{"formula": "ordered MgSn1.5Ge0.5O3", "sg": "Cm", "xc": "HSE06", "calculated band gap [eV]": 2.52}